| Compound | System | Functional | Remark | Result |
|---|---|---|---|---|
| Rh at the Σ5 (310)[001] symmetric tilt grain boundary in bcc Mo | one solute atom per 0.78 nm² | r²SCAN | not checked against measurements | ΔE$_{seg}$,FS from substitutional bulk Mo, solute in as-cleaved position, negative if bound -1.47 eV |
| Ta at the Mo(110)/bilayer graphene coincidence interface | one solute atom per 1.12 nm², matched at 16:22 surface cells, rotated by 6.2°, graphene strained by -0.1% and -2.6% | r2SCAN+rVV10 | not checked against measurements; an idealized interface, with no sites tried inside the graphene | ΔE$_{seg}$^s, bulk Mo substitutional site → Mo fracture surface (negative if segregation is favored) -0.03 eV |